| Compound | Symmetry | Method | Mean atomic volume [Å³/atom] |
|---|---|---|---|
| tetragonal Pd₃PtGeSi₃ | P4mm, tetragonal | r2SCAN | 14.7 |